DFT results

Q: What does PBEsol (partly with r2SCAN force constants) + T-matrix and Boltzmann transport give for La on C's site in 3C-SiC (F-43m) (charge +3, La relaxed off the site, no free-carrier scattering, 1e20 defects/cm³) (remark: the same calculation in r2SCAN missed its lab check on dopants that give free carriers; may not be converged in the phonon mesh; from a small supercell, whose images affect the defect strongly)?
A: The κL (300 K, defect mass perturbation only) is 170 W/mK.

Q: What does transition-state theory on rev-vdW-DF2//r2SCAN+rVV10 give for bis(dimethylamino)dimethylsilane adsorbed on a-SiO2 slab with 4.1 surface OH per nm² (1.45 nm² cell, gas at 10 Pa) (remark: not checked against measurements; one patch of a glass that a learned potential made; the slab has a lower form)?
A: The log10(equilibrium coverage) of the molecularly adsorbed species at 250 °C, as a fraction of sites and with reactions neglected is -4.8.

Task: estimate the RPBE result for the Al adatom on Al/Lu-terminated L12 Al3Lu(100) (ideal cut, lowest-energy termination) (remark: not checked against measurements).
Answer: E_f^eff at 300 °C (relative to stoichiometric bulk) 0.99 eV

Task: estimate the ωB97M(2)//PBE0-D3(BJ) result for the gas-phase reaction SbI → Sb + I.
Answer: reaction enthalpy for bond cleavage at 298 K 199.4 kJ/mol

Task: estimate the RPBE//rev-vdW-DF2 result for the loss of one H atom from adsorbed NH3 to the Ru(0001) surface, leaving NH2* and H*, at an oxygen precoverage of 11.8 atoms per nm² (1.02 nm² cell) (remark: any barrier to entering the layer is left out).
Answer: ETS relative to the gas-phase reactant 0.96 eV

Q: What does transition-state theory on r2SCAN+rVV10 give for the reaction O-H* + (O)2AlMe* → (O)3Al* + CH4 (later ligand exchange; following O-H* + AlMe3 → O-AlMe2* + CH4 and then O-H* + O-AlMe2* → (O)2AlMe* + CH4; the grafted Al is bonded to one Al, two O and one OH of the surface) on hydroxylated α-Al2O3 substrate, (0001) face, bridging OH site density 15.3 nm⁻² (1.37 nm² cell) (remark: this method missed its lab check on barriers)?
A: The log10 of k in 1/s for the activated step at a temperature of 100 °C is -13.6, the log10 of k in 1/s for the activated step at a temperature of 200 °C is -8.2, the log10 of k in 1/s for the activated step at a temperature of 300 °C is -4.7 and the log10 of k in 1/s for the activated step at a temperature of 400 °C is -2.2.

Task: estimate the RPBE on r2SCAN geometries result for Au on the Co site in CoSi2 (Fm-3m, No. 225) (remark: not checked against measurements).
Answer: E_sol(Au), μ_Au = E_bulk(Au), μ_Co = E_bulk(Co) 1.86 eV

Q: What does GGA-PBEsol give for the Σ9 (552)/(-1-12)[1-10] asymmetric tilt grain boundary in CsCl-type NiAl (remark: not checked against measurements; may depend on the cell's size)?
A: The σGB (grain boundary energy) is 1.160 J/m2.

Task: estimate the HSE06 (relaxed in HSE06) result for interstitial H in a non-crystalline In-Ga-Zn mixed oxide (In:Ga:Zn = 2:3:1 by moles of metal) (174-atom sample no. 4) (remark: a learned potential made the glass; not checked against measurements; the RPA puts such levels lower in energy).
Answer: depth of the (+1/-1) level below the conduction band edge with each charge state at its most stable site and only the hydride counted at -1 -0.84 eV and defect level +1/-1 below EC (positive = below the CBM), with each charge state at its minimum-energy site -0.51 eV

Q: What does PBE0-D3(BJ)//ωB97X-D3(BJ) give for the gas-phase dissociative electron attachment e⁻ + SiH(OMe)2 → Si(OMe)2 + H⁻ (remark: not checked against measurements)?
A: The thermochemical threshold Eth(0 K) is 1.19 eV.

Task: estimate the r2SCAN+rVV10//rev-vdW-DF2 result for cyclo[CH(SiCl3)CHCHCHCH] adsorbed on Si-terminated C54-TiSi2(111) (remark: the same calculation in rev-vdW-DF2 missed its lab check).
Answer: adsorption energy ΔE_ads (exothermic negative) -0.79 eV and formation energy referenced to gas-phase HCl, SiH4, CH4 and H2 3.29 eV

Q: What does transition-state theory on optB88-vdW//r2SCAN+rVV10 (no better than guessing on published processes) give for the initial uptake of Si2Cl6 with no inhibitor on Si(100)-(2×1), with one H on each dimer atom versus methylated amorphous SiO2 (a model of SiOCH), with 2.8 Si-CH3 and 1.4 OH per nm² (precursor at 10 Pa) (remark: r2SCAN+rVV10 missed its lab check on sticking probabilities; first steps on ideal surfaces, not a film's selectivity; one patch of a glass that a learned potential made; the limits are for a further step that takes 1 s or no time; the slab may have a lower form; this approach missed its lab check on selectivity)?
A: The decadic logarithm of the rate of uptake on H-terminated Si normalised to that on SiOCH (lower bound, 250 °C) is -8.2, the decadic logarithm of the rate of uptake on H-terminated Si normalised to that on SiOCH (lower bound, 400 °C) is -6.1, the decadic logarithm of the rate of uptake on H-terminated Si normalised to that on SiOCH (lower bound, 550 °C) is -4.7, the upper limit of the log10 uptake rate ratio, H-terminated Si vs. SiOCH, at 250 °C is -4.9, the upper limit of the log10 uptake rate ratio, H-terminated Si vs. SiOCH, at 400 °C is -3.5 and the upper limit of the log10 uptake rate ratio, H-terminated Si vs. SiOCH, at 550 °C is -2.6.

Q: What does HSE give for substitutional Sc in C (Fd-3m, No. 227) (in its lowest form at each charge) (remark: the spin is unsure)?
A: The defect relaxation volume in charge state +1 at EF = E_VBM is 12.6 Å^3, the relaxation volume in charge state +1 with the Fermi level at the conduction band minimum is 13.5 Å^3, the minimum dE_f/dε over defect orientations for biaxial tensile strain in the (001) plane, q = +1, EF at the VBM is -700 meV/%, the (dE_f/dε_∥)_max over orientations, (001) biaxial strain, tension positive, q = +1, EF = E_VBM is -628 meV/%, the strain sensitivity of the defect formation energy under [110] uniaxial tensile stress, signed minimum over orientations (q = +1, Fermi level at VBM) is -484 meV/% and the maximum strain derivative of the defect formation energy over orientations, uniaxial tension along [110], charge state +1, Fermi level at the VBM is -209 meV/%.

Q: What does DD-r2SCAN give for Zr on the Mg site in MgO (in its lowest form at each charge) (remark: not checked against measurements)?
A: The E(+1/0) - E_VBM is 7.02 eV, the linear pressure coefficient of ε(+1/0) − E_VBM is 7 meV/GPa and the pressure dependence of the (+1/0) level depth below EC, d(EC − ET)/dP is 58 meV/GPa.

Q: What does ωB97X-D3(BJ) give for gaseous AlMe2(OSiH3)⁻ (doublet, anion of: dimethyl(siloxo)aluminium)?
A: The distance between the central Al atom and a coordinating C atom is 2.005 Å, the interatomic distance d(Al-O) is 1.786 Å, the θ(C–Al–C) is 112 ° and the C–Al–O valence angle is 108 °.

Q: What does transition-state theory on RPBE//r2SCAN+rVV10 give for the reaction Sn (second layer) + Ge (top layer) → Sn (top layer) + Ge (second layer) (direct exchange between the top two layers; the two bonded atoms swap places directly, with no adatom or vacancy to help) on adsorbate-free Ge-terminated Si(001) surface with 2×1 periodicity (2.36 nm² cell) (remark: not checked against measurements; a bare dimer is flat rather than buckled in some state)?
A: The log10 of k in 1/s for the activated step at a temperature of 400 °C is 6.2, the log10 of k in 1/s for the activated step at a temperature of 600 °C is 7.8, the log10 of k in 1/s for the activated step at a temperature of 800 °C is 8.8 and the log10 of k in 1/s for the activated step at a temperature of 1000 °C is 9.6.

Task: estimate the r2SCAN-D4//ωB97X-D3(BJ) result for the homogeneous gas reaction in which Rh(CH2CHCH2)3 and Al(CH3)2Cl swap ligands to yield Rh(CH2CHCH2)2Cl and Al(CH2CHCH2)(CH3)2 (remark: not checked against measurements).
Answer: enthalpy change of the reaction at 298 K 108.7 kJ/mol

Task: estimate the RPBE//rev-vdW-DF2 result for CHC(O)CH2O* → CH2C(CH)O* + O* on Cu(111) (remark: not checked against measurements).
Answer: reaction energy E_rxn, non-interacting separate adsorbates 0.61 eV

Task: estimate the PBE0-D3(BJ)/SMD//B3LYP-D4 result for the silicon nitride wet-etch step in which water, aided by H2SO4, cleaves the Si-N bond of the model cluster SiF3-N(SiH3)2 in aqueous solution (3 further explicit waters, etchant at 1 mol/L, its parts already together, an alternative to the lowest path found, associative path) (remark: this method missed its lab check; ωB97M-V's Si-N barriers are far below those from measured etch rates).
Answer: activation free energy at 25 °C (largest rise from the reactants or any earlier minimum) 54.2 kJ/mol

Q: What does transition-state theory on RPBE with r2SCAN+rVV10's prefactor give for a single Ta adatom on Mo(110) (remark: the same calculation in r2SCAN+rVV10 missed its lab check on barriers)?
A: The hop frequency per pathway in the easiest direction at 25 °C is 3000 s⁻¹, the hop frequency per pathway in the easiest direction at 100 °C is 160000 s⁻¹, the hop frequency per pathway in the easiest direction at 250 °C is 1.6e+07 s⁻¹ and the hop frequency per pathway in the easiest direction at 400 °C is 2e+08 s⁻¹.

Task: estimate the PBEsol on HSE06 geometries result for the O self-interstitial in HfO2 (Pca21, No. 29) (charge -1, spin 1/2, about C1 symmetry, nucleus: Hf with 8 O at 2.05 to 2.32 Å, 4.31 Å from the atom with the most spin) (remark: this charge is never the stable one; the electron may be partly the host's own; the isotropic part lacks core polarization).
Answer: A_iso(¹⁷⁷Hf) 8.46 MHz and ¹⁷⁷Hf anisotropic hyperfine parameter b (A∥ = a + 2b) 4.14 MHz

Q: What does r2SCAN+rVV10//rev-vdW-DF2 give for the reaction SiBrCl2* → SiBrCl* + Cl* on Si-terminated tetragonal MoSi2(112) (remark: the same calculation in rev-vdW-DF2 missed its lab check; the saddle is mainly another motion than the bond's breaking)?
A: The activation energy from the adsorbed reactant is 0.23 eV.

Q: What does PBEsol on HSE06 geometries give for the model's only O atom bonded to two Al and two Ga in the amorphous Al2O3 in a stack of amorphous Al2O3 on amorphous InGaZnO4 (remark: atoms' shifts narrowly missed their lab check; one small model of the interface; the band offset between the layers probably has the wrong sign)?
A: The O 1s binding energy shift in the initial-state approximation, relative to the average binding energy in the interior of the amorphous InGaZnO4 is 0.36 eV.

Task: estimate the ωB97M-V//ωB97X-D3(BJ) result for the gas-phase insertion Pt(CH3)2(cod) + SiF2 → Pt(SiF2CH3)(CH3)(cod) (cod: 1,5-cyclooctadiene) (remark: this method missed its lab check on transition metals' reaction enthalpies).
Answer: enthalpy change of the reaction at 298 K -248.9 kJ/mol, molar Gibbs energy change on reaction at 100 °C and a pressure of 1 bar -186.5 kJ/mol, molar Gibbs energy change on reaction at 200 °C and a pressure of 1 bar -169.1 kJ/mol, molar Gibbs energy change on reaction at 300 °C and a pressure of 1 bar -151.8 kJ/mol and molar Gibbs energy change on reaction at 400 °C and a pressure of 1 bar -134.6 kJ/mol